First-principles data

- Ge3N4O2Si (P1), +3% equibiaxial strain in (001): GW (G₀W₀@HSE06) computed smallest direct gap 5.612 eV
- Ru3Ge (P63/mmc): hybrid DFT (HSE06) formation energy 0.10 eV/atom
- SrAu3Pb (P4/nmm): hybrid DFT (HSE06) computed band gap 0.00 eV
- FeSiY (Pnma): DFT-PBEsol density of states within about 0.4 eV of the Fermi level 1.002 states/eV per atom